rev-vdW-DF2 predicts that the reaction cyclo[C(CHCH2)CHCHCHCHCH]* → cyclo[C(CHCH)CHCHCHCHCH]* + H* on Ru(10-11) has a C-H bond length in the transition state (breaking bond) of 1.63 Å, a rigid-slab imaginary frequency at the first-order saddle point, given as a positive number of 821 cm^-1, a Q_ads^TS (Bader, net) of -0.79 e and a change in forward activation energy on including zero-point energy of -0.13 eV.